N12-SX predicts that the beta-strontium cyanamide (11-20) surface (3.9 Å thick) has a calculated smallest direct gap of 4.068 eV.